Calculated properties

Calculations on a P-3m1 hexagonal La₂O₃ (0001) film, free-standing, 4 cation layers (indexed on a 3.9 × 3.9 × 6.1 Å cell, 2×2 cell, with 3 HF taken up on each face per 53 Å² cell) with r2SCAN+rVV10 (remark: not checked against measurements; the film left that phase as it relaxed, and what it became depends on the search; the phase may yet survive in DFT; sensitive to the arrangement of H) yield a magnitude of the vacuum potential step across the slab of 0.00 eV. Calculations on a free-standing ZnO (100) thin film of 6 cation layers (body-centred tetragonal, P42/mnm) (indexed on a 5.5 × 5.5 × 3.3 Å cell, 2×1 cell, with 2 HF taken up on each face per 36 Å² cell) with r2SCAN+rVV10 (remark: not checked against measurements; sensitive to the arrangement of H) yield a magnitude of the vacuum potential step across the slab of 0.00 eV and an ionisation energy minus that of the adsorbate-free film (taken from the bulk valence band edge, mean of both sides) of 1.01 eV. Calculations on a free-standing (100) film of 6 cation layers cut from α-PbO2-type (Pbcn) TiO2 (indexed on a 4.5 × 5.5 × 4.9 Å cell, with 1 HF taken up on each face per 27 Å² cell) with r2SCAN on r2SCAN+rVV10 geometries (remark: not checked against measurements; sensitive to the arrangement of H) yield a magnitude of the vacuum potential step across the slab of 0.01 eV. With HSE06 on r2SCAN+rVV10 geometries, we obtain for a free-standing (100) film of 6 cation layers cut from cubic (Fm-3m) HfO2 (with 2 H2O taken up on each face per 25 Å² cell) (remark: not checked against measurements; the film left that phase as it relaxed, and what it became depends on the search; sensitive to the arrangement of H) a magnitude of the vacuum potential step across the slab of 1.27 eV. Calculations on a free-standing (111) film of 5 cation layers cut from monoclinic (P21/c) Hf0.5Zr0.5O2 (Hf and Zr in alternate planes, with 3 NH3 taken up on each face per 49 Å² cell) with PBEsol on r2SCAN+rVV10 geometries (remark: not checked against measurements; sensitive to the arrangement of H) yield a magnitude of the vacuum potential step across the slab of 0.01 eV. With LDA on r2SCAN+rVV10 geometries, we obtain for a freestanding (001)-oriented tetragonal ZrO₂ (P42/nmc) thin film with a thickness of 6 cation layers (indexed on a 3.6 × 3.6 × 5.2 Å cell, with 1 NH3 taken up on each face per 26 Å² cell) (remark: not checked against measurements; the film left that phase as it relaxed, and what it became depends on the search; sensitive to the arrangement of H) a magnitude of the vacuum potential step across the slab of 0.00 eV. Calculations on a free-standing (110) film of 4 cation layers cut from rutile (P42/mnm) GeO2 (2×1 cell, with 2 HF taken up on each face per 36 Å² cell) with PBEsol on r2SCAN+rVV10 geometries (remark: not checked against measurements; sensitive to the arrangement of H) yield a magnitude of the vacuum potential step across the slab of 0.00 eV. With r2SCAN on r2SCAN+rVV10 geometries, we obtain for a free-standing rutile (P42/mnm) SnO₂(100) slab with 6 cation layers (2×1 cell, with 3 HF taken up on each face per 30 Å² cell) (remark: not checked against measurements; some molecules are loosely bound and turn easily; sensitive to the arrangement of H) a magnitude of the vacuum potential step across the slab of 0.00 eV.